{"compound": "BeGa2O4", "space_group": "R-3", "system": "temperature: 300", "method": "Boltzmann equation in r²SCAN", "directionally averaged lattice thermal conductivity κ_L at 300 K from the r2SCAN phonon BTE [W m⁻¹ K⁻¹]": 14.22, "minimum principal component of κ_ph(300 K) from the BTE at the r²SCAN level [W m⁻¹ K⁻¹]": 11.61, "anisotropy factor κ_lat(max)/κ_lat(min) at T = 300 K from the BTE with the r2SCAN meta-GGA": 1.67, "mean fractional phonon linewidth at T = 300 K from r²SCAN Boltzmann transport calculations [%]": 0.73, "fractional contribution of intermode tunnelling to κ_ph at T = 300 K from the phonon Boltzmann equation in r2SCAN [%]": 3.97}